Simulation summary

Task: estimate the PBE+D3 result for GaBSb2 (P3m1, no. 156).
Answer: near-Fermi-level density of states (DOS, window half-width ≈ 0.2 eV) 0.078 states/eV per atom

Task: estimate the MACE-MPA-0 (machine-learned potential) result for CdLa2Si (Amm2, no. 38).
Answer: incompressibility 45 GPa